Calculated properties

Q: What does PBE0@PBE give for orthorhombic In2AlAs3 (No. 44) (at the lattice parameters of In2AlP3)?
A: The calculated energy band gap is 2.31 eV.

Task: estimate the DFT-PBE result for trigonal W2SSe3 (No. 156).
Answer: calculated energy band gap 0.89 eV

Q: What does rev-vdW-DF2 give for monoclinic TiSn2S3Se3 (No. 8)?
A: The calculated energy band gap is 0.00 eV.

Q: What does HSE06@PBE give for GeHf2O6 (C2) (+1.2% biaxial strain in the (100) plane)?
A: The calculated energy band gap is 6.00 eV.